First-principles data

When KLaSe₂ (space group P6₃/mmc, hexagonal) is calculated with SevenNet-0 (machine-learned potential), the formation energy is -1.84 eV/atom.